DFT results

According to PBEsol ΔSCF on r²SCAN+rVV10 geometries, a B atom (in B2H6; bonded to 4 H, and to Al of the surface) of reacted B2H6 (rearranged) on bare AlN(10-10) (coverage 1.08 per nm²) (remark: not checked against measurements; other products may be lower) has a B 1s BE shift (reference: B attached to B and 4 H in B₂H₆ vapor) of -2.47 eV.